{"formula": "Ag5CuSn2", "sg": "#25", "case": "+0.75% uniaxial deformation along [100]", "xc": "PW91", "mean density of states in a window of roughly ±0.2 eV centred on EF [states/eV per atom]": 0.266}